Simulation summary

Q: What does PBEsol give for Cu3PSb in No. 187?
A: The formation energy is 0.20 eV atom⁻¹.

Q: What does PBE give for WMoNi6 in P-6m2?
A: The formation energy is -0.04 eV atom⁻¹.

Task: estimate the revTPSS result for LaYAl2O6 in P-3m1.
Answer: formation energy -3.18 eV atom⁻¹

Q: What does r2SCAN give for PbBeS2 in I4/mcm?
A: The formation energy is -0.71 eV atom⁻¹.

Q: What does PBEsol give for rutile HfO2 in P42/mnm?
A: The formation energy is -3.67 eV atom⁻¹.
In experiments on HfO2 (phase not stated), the formation enthalpy is -271.5 kcal/mol (298 K).

Task: estimate the revPBE result for Cu2InAlS4 in I-4 (remark: doubtful: it includes the strain energy of another functional's geometry).
Answer: formation energy -0.57 eV atom⁻¹

Q: What does rev-vdW-DF2 give for BaF4Ge in No. 129?
A: The formation energy is -3.10 eV atom⁻¹.

Q: What does MACE-MPA-0 (machine-learned potential) give for rock-salt CTi?
A: The formation energy is -0.88 eV atom⁻¹.
As measured, it has a formation enthalpy of -183.4 kJ/mol (298 K).

Task: estimate the PW91 result for laffittite (AgAsHgS3) (remark: doubtful: it includes the strain energy of another functional's geometry).
Answer: formation energy -0.15 eV atom⁻¹

Task: estimate the PBE result for AlO6Rb6Sc in No. 8.
Answer: formation energy -1.96 eV atom⁻¹

Task: estimate the PBEsol result for BaO6Ti3 in No. 155.
Answer: formation energy -2.87 eV atom⁻¹

Task: estimate the PBE+D3(BJ) result for P2S3 in No. 62.
Answer: formation energy -0.14 eV atom⁻¹
Experimentally, P2S3 (phase not stated) has a formation enthalpy of -19.2 kcal/mol (relative to white phosphorus).

Q: What does SevenNet-l3i5 (machine-learned potential) give for Hf2LaNaO6 in No. 38 (initial space group Cm)?
A: The formation energy is -3.26 eV atom⁻¹.

Task: estimate the PW91 result for Co6Ge3Si3Zr in No. 187 (remark: doubtful: it includes the strain energy of another functional's geometry).
Answer: formation energy -0.40 eV atom⁻¹

Task: estimate the LAK result for GeHf2C2Sn in P3m1 (remark: doubtful: it includes the strain energy of another functional's geometry).
Answer: formation energy 0.14 eV atom⁻¹

Q: What does MACE-MPA-0 (machine-learned potential) give for BrPZn2 in No. 166?
A: The formation energy is -0.29 eV atom⁻¹.